Task: estimate the LAK result for Ga substituting for B in MoB3 (space group R-3m) (1 in 24).
Answer: density of electronic states g(E) within roughly 0.4 eV on either side of the Fermi level 0.127 states/eV per atom

Q: What does vdW-DF-cx give for MgPtAl (space group Pnma)?
A: The density of electronic states g(E) within roughly 0.4 eV on either side of the Fermi level is 0.342 states/eV per atom.

Task: estimate the r²SCAN result for a palladium substitutional on platinum (site 1 of 4) in tetragonal Mg2ZrPt9 (space group P4/mmm) (1 out of 18).
Answer: density of electronic states g(E) within roughly 0.4 eV on either side of the Fermi level 0.666 states/eV per atom

Task: estimate the PBEsol result for TiVN2 (space group P4/mmm).
Answer: density of electronic states g(E) within roughly 0.4 eV on either side of the Fermi level 0.646 states/eV per atom, G_H 185.0 GPa, Young's modulus (Voigt–Reuss–Hill average) 465.2 GPa, excess enthalpy over a mechanical mixture of Fm-3m TiN and Fm-3m VN 9.568 meV per atom, VRH Poisson's ratio 0.258 and v_L (polycrystal) 9.774 km/s

Q: What does HSE06 give for cubic YB6 (space group Pm-3m)?
A: The density of electronic states g(E) within roughly 0.4 eV on either side of the Fermi level is 0.106 states/eV per atom.

Task: estimate the HSE06 result for tetragonal BaPtZn3 (space group I4mm).
Answer: density of electronic states g(E) within roughly 0.4 eV on either side of the Fermi level 0.429 states/eV per atom

Q: What does r2SCAN-L give for rhombohedral Hf2Zr2WC5 (space group R3m)?
A: The density of electronic states g(E) within roughly 0.4 eV on either side of the Fermi level is 0.214 states/eV per atom.

Task: estimate the LAK result for RhAl3 (space group P42/mnm).
Answer: density of electronic states g(E) within roughly 0.4 eV on either side of the Fermi level 0.202 states/eV per atom

Task: estimate the r²SCAN result for a lead substitutional on tin (next to 2 Ge and 2 Si) in triclinic SnGe4Si (space group P1) (1 out of 4).
Answer: density of electronic states g(E) within roughly 0.4 eV on either side of the Fermi level 0.038 states/eV per atom

Task: estimate the BEEF-vdW result for a silver substitutional on nickel (4-fold site) in tetragonal Y2RuNi3Si4 (space group P-4m2) (1 out of 12).
Answer: density of electronic states g(E) within roughly 0.4 eV on either side of the Fermi level 0.412 states/eV per atom

Task: estimate the PBEsol result for a neutral silicon-on-rhodium antisite defect in rhombohedral Zr2Rh3Si (space group R-3m) (24 atoms/cell).
Answer: density of electronic states g(E) within roughly 0.4 eV on either side of the Fermi level 0.768 states/eV per atom

Task: estimate the r²SCAN result for a neutral carbon vacancy (site 1 of 6) in rhombohedral Al4Hf2ZrC6 (space group R3m) (52 atoms/cell).
Answer: density of electronic states g(E) within roughly 0.4 eV on either side of the Fermi level 0.159 states/eV per atom